La₃YRh₄ (Cm) by PBEsol -> compression modulus 90 GPa
MoZr2C3 (P3m1) by HSE06 -> compression modulus 184 GPa
In5N4Sb (I-4) by GFN1-xTB (tight binding) -> compression modulus 64 GPa
ScNbRuFe (F-43m) by HSE06 -> compression modulus 196 GPa
Hf₂W (C2/m) by PBEsol -> compression modulus 144 GPa
Y₃Zn₂Al (P4/mmm) by SevenNet-0 (machine-learned potential) -> compression modulus 61 GPa
Ni₄AuAl₃ (P4/mmm) by PBEsol -> compression modulus 179 GPa
LuTi₂Al₄ (I4/mmm) by PET-OMAD-S (machine-learned potential) -> compression modulus 89 GPa
Sr₄Ca₂P₃At₃ (C2/m) by PBEsol -> compression modulus 32 GPa
BaBi₂Se₄ (R-3m) by rVV10 -> compression modulus 39 GPa
NaAlSiSe₄ (I-4) by PBEsol -> compression modulus 23 GPa
BaSrAg₂Ge₆ (Amm2) by PET-OMAD-S (machine-learned potential) -> compression modulus 62 GPa
Zn₄SSeTe₂ (I-42m) by PBEsol -> compression modulus 59 GPa
Hf₂NSe (R3m) by PBEsol -> compression modulus 177 GPa
CsNa₂P (R3m) by PBEsol -> compression modulus 14 GPa
gamma-TiAl (P4/mmm) by PBEsol -> compression modulus 121 GPa [experiment: TiAl (γ, P4/mmm): bulk modulus = 110 GPa (298 K)]